Simulation summary

Formula & Symmetry & System & Theory & Remark & Result \\
\hline
indium gallium oxide (amorphous, 1 In per 2 Ga) & - & O atom (bonded to 2 In and 2 Ga; 2.46 Å from the defect) at an O vacancy holding one H (charge -1; as H on metal; the missing O was bonded to 1 In and 2 Ga; nearest metals Ga at 1.6 Å, In at 1.7 Å, Ga at 2.1 Å, Ga at 3.2 Å and Ga at 3.8 Å) & HSE06 on r2SCAN geometries & such values missed their lab check; a learned potential made the glass; metals trap two of the electrons, and in HSE06 such forms are almost never as stable as charge +1 & C_Q(¹⁷O) -2.77 MHz \\
HfF4(100) & - & ligand transfer F* + AlH(CH3)2 → H* + AlF(CH3)2, which hands H to a top Hf atom (originally bonded to 6 F), 1.52 nm² cell & HSE06-D3(BJ)//r2SCAN+rVV10 & r2SCAN+rVV10 missed its lab check on barriers; a higher saddle may lie on the way; a lower path may exist & intrinsic barrier from the adsorbed state 0.61 eV; relative energy of the transition state, with the separated reactants as zero -1.24 eV; ETS − E_products(ads) 0.32 eV; highest overall barrier between any state and a later state, with the desorption step counted 2.26 eV \\
near-interface N vacancy with incorporated F in the Si3N4/Si(001) stack & - & 0.3 Å into the a-Si3N4 from interface 1 & HSE06 hybrid DFT & one site in one model; the defect moves or rebonds away from this site; includes a wider rearrangement of the stack; its depth differs with its charge; not checked against measurements & fluorine binding energy referenced to the free atom for a Fermi level in the middle of the silicon band gap (positive when bound) 6.56 eV; F detachment energy to a free atom (electron chemical potential at the Si conduction band bottom, positive if bound) 5.99 eV \\
intergranular diffusion of O along the Σ9 (221)[1-10] symmetric tilt boundary in bcc Mo & - & - & DFT (PBEsol) & the same calculation in r2SCAN missed its lab check & sum of migration energy along [1-10] and any defect formation energy 1.47 eV; sum of migration energy along [11-4] and any defect formation energy 1.96 eV \\
gaseous HfHF3 & - & name: trifluorohydridohafnium & binary-encounter-Bethe (BEB) theory on G0W0 levels//ωB97X-D3(BJ) & not checked against measurements & total cross section for ionization by electron impact at 12 eV 0.00428 Å²; total cross section for ionization by electron impact at 15 eV 0.342 Å²; total cross section for ionization by electron impact at 20 eV 1.72 Å²; total cross section for ionization by electron impact at 30 eV 4.07 Å²; total cross section for ionization by electron impact at 50 eV 6.35 Å²; total cross section for ionization by electron impact at 70 eV 7.29 Å² \\
aminated monoclinic HfO2(001), with 3.8 bridging NH2 and 3.8 bridging OH per nm² & - & reaction N-H* + MoO2Cl2 → N-MoO2Cl* + HCl (first ligand exchange), surface cell area 1.06 nm² & r2SCAN+rVV10 & this method missed its lab check on barriers; a higher saddle may lie on the way; a lower path may exist; the path ends above the lowest product, and the step's own rise may be far lower & energetic span δE, max(Ej − Ei) with state j after state i, desorption included 2.11 eV \\
interstitial O near the Al2O3/Ga-terminated GaAs(001) interface & - & 0.5 Å into the GaAs from interface 2, the lower cation-terminated (001) face of GaAs against Al2O3, bonded to 1 As + 1 Ga at charge 0, bonded to 1 Al + 2 Ga at charge -2 & HSE06 hybrid DFT & one site in one model; its depth differs with its charge; this method missed its lab check; includes rebonding & total mass-weighted displacement, 0/-2 16.0 amu^½ Å \\
H_i in a-In-Ga-Sn-O (In:Ga:Sn = 4:1:1) & - & independent structural model 5 with 155 atoms & HSE06 hybrid DFT & a learned potential made the glass; the activation energy is too high, to judge by measurements on In-Ga-Zn oxides & effective long-range hopping barrier with the deepest site as energy zero, charge +1 1.43 eV \\
tetragonal strontium titanate & I4/mcm & substitutional Os impurity at the Ti site, charge +2, spin 1, about C1 symmetry, nucleus: O with 1 Os at 1.93 Å, 1 Ti at 2.06 Å and 2 Sr at 2.74 to 2.77 Å, 1.93 Å from the atom with the most spin & r2SCAN on HSE06 geometries & some of the distortion may be the host's own; in a test radical the isotropic part was over 25% off the all-electron value & ¹⁷O hyperfine coupling (Axx + Ayy + Azz)/3 -8.88 MHz; ¹⁷O dipolar hyperfine coupling T (A∥ = a_iso + 2T) 6.00 MHz \\
interstitial O atom close to the interface of amorphous HfO2 with single-layer MoS2 & - & 3.7 Å into the amorphous HfO2 from interface 2, bonded to 1 Hf + 1 O at charge +1, bonded to 3 Hf at charge -2, Fermi level at the VBM of monolayer MoS2, against O2 molecules & r2SCAN+rVV10 & one site in one model; not converged with the cell's size; its depth differs with its charge; not checked against measurements & E_f (q = -1) 1.91 eV \\
pristine monoclinic ZrO2(001) & - & C atom (in C5H7O2; bonded to O and 2 C; one of 2 alike) of reacted acetylacetone (enol) (split into C5H7O2 (on Zr) and H (on O)), areal coverage of 0.93 per square nanometer & PBEsol ΔSCF on r2SCAN+rVV10 geometries & its lab check passed, but had no case like this; the surface is metastable, as it has a lower form; other products may be lower; less sure, as electrons probably drifted into a level that the hole pulls down & C 1s binding energy (referenced to the vacuum level of the adsorbate-free surface, calibrated to one measured line) 292.85 eV \\
rhombohedral LaAlO3 & R-3c & N on O's site next to a vacancy of O, in its lowest form at each charge & r2SCAN meta-GGA & rough, as the host's stress is far from linear; not checked against measurements & pressure coefficient of the (0/-1) transition level relative to the valence band maximum 1 meV/GPa; pressure coefficient of the energy separation from the (0/-1) level up to the CBM -7 meV/GPa \\